Simulation summary

- Mg3ZnO4 (P-6m2), +1.5% biaxial strain in the (0001) plane, other dimensions held: HSE06 computed smallest direct gap 4.277 eV
- TaRuFeZn (F-43m): HSE06 (remark: doubtful) energy of formation -0.07 eV/atom